Computed values

compound; symmetry; functional; remark; net magnetic moment [μB/atom]
trigonal Al2RuO5; P-3m1; DFT (r2SCAN); the magnetic order is undecided; 0.0
ScNi4Si3; Cmc21; DFT (r2SCAN); -; 0.0
orthorhombic ordered NbAs0.5P0.5; Pmn21; DFT (PBEsol); -; 0.0
Ni16O31F; P3m1; DFT (r2SCAN); the magnetic order is undecided; 0.0
rhombohedral RuWO6; R-3; r²SCAN+rVV10; -; 0.0
monoclinic Cu2HgBeO5; P21/m; r²SCAN+rVV10; -; 0.0
monoclinic W2O5; C2/c; r²SCAN+U; -; 0.0
WN2O7; P21; r²SCAN+rVV10; -; 0.0
monoclinic Hf3O5; P21/c; DFT (r2SCAN); -; 0.0
hexagonal U2IrZn3; P63/mmc; DFT (r2SCAN); -; 0.0
monoclinic Mn2InCrS6; C2/c; r²SCAN+rVV10; the magnetic order is undecided; 1.1
NiTiSiO5; P-1; r²SCAN+U; -; 0.0